Calculated properties

finite-field PBEsol predicts that those unreacted O-H bonds that were held in place (2 per cell) around the step O-H* + Hf(OiPr)4 → O-Hf(OiPr)3* + iPrOH on alpha-cristobalite SiO2 (101) surface carrying 4.9 × 10¹⁴ single silanols/cm² (1.6 nm² cell) (remark: not checked against measurements; another conformer than in r2SCAN+rVV10; the product may have lower forms; each bond is taken as a local mode) has a summed infrared intensity of their stretches (after the step, field normal to the surface) of 22 km/mol.